## Sc5Ti3N8 (R-3m), Ta substituting for Sc (site 3 of 3), 1 in 10
DFT-r2SCAN results
density of states N(E) averaged over approximately E$_{F}$ ± 0.4 eV: 0.286 states/eV per atom

## Sc$_{3}$Pd$_{4}$Ag (R-3m, #166), W-on-Sc substitution (8-fold site), 1/12 substitution
DFT-r2SCAN results
density of states N(E) averaged over approximately E$_{F}$ ± 0.4 eV: 0.588 states/eV per atom

## NbSnPtS$_{6}$ (P3m1, #156)
optB88-vdW results
density of states N(E) averaged over approximately E$_{F}$ ± 0.4 eV: 0.231 states/eV per atom

## Rh$_{3}$Zn (R-3m, #166), Au-on-Zn substitution (site 2 of 2), 1/9 substitution
DFT-HSE06 results
density of states N(E) averaged over approximately E$_{F}$ ± 0.4 eV: 0.657 states/eV per atom